Simulation summary

Calculations on WSiO5 (space group C2/c) with r2SCAN meta-GGA yield a m_e* at 3° from c of 0.62 m_e, an effective electron mass at 3° to the a* axis of 1.4 m_e and a m_e* along b of 9.8 m_e. With r2SCAN+rVV10, we obtain for CsGdZnTeSe2 (space group Cmcm) an electron mass parallel to the c-axis of 12 m_e and a conduction-band effective mass along a of 26 m_e.